r2SCAN run on Ge_2Si≡Ge• near SiO2 on relaxed Si0.25Ge0.75(001), 0.5 Å into the Si0.25Ge0.75 from interface 2 (remark: one site in one model; one charge is only metastable; the same calculation in HSE06 failed its lab check on Si and SiC) finished: +1/0 trap level above the Si0.25Ge0.75 valence band edge = -0.72 eV, 0/-1 trap level above the Si0.25Ge0.75 valence band edge = -0.20 eV